C substituting for Si, plus added H, near the SiO2/4H-SiC(11-20) interface, 4H-SiC side, 0.9 Å from interface no. 1 by TASK (remark: one site in one model; the same calculation in HSE06 missed its lab check) → (+1/-1) charge transition level above the VBM of 4H-SiC 1.16 eV